Computed values

compound	symmetry	case	method	remark	isotropic ¹³C hyperfine coupling constant [MHz]	dipolar ¹³C hyperfine coupling constant T (A∥ = a_iso + 2T) [MHz]
carbon	Fd3̄m, No. 227	Ga_{C}, charge +1, spin 1, about C3v symmetry, nucleus: C with 4 C at 1.52 to 1.55 Å, 2.34 Å from the atom with the most spin, mean of 3 alike	r²SCAN on HSE06 geometries	probably depends on the cell's size; in a test radical the isotropic part was over 25% off the all-electron value	6.01	2.01
4H-carborundum	-	Cl_{C}–N_{C} center, 4H polytype, charge +1, spin 1/2, on the hexagonal site of C and the hexagonal site of C, about C1 symmetry, nucleus: C with 4 Si at 1.83 to 1.91 Å, 1.83 Å from the atom with the most spin	r²SCAN on HSE06 geometries	in a test radical the isotropic part was over 25% off the all-electron value	33.6	1.69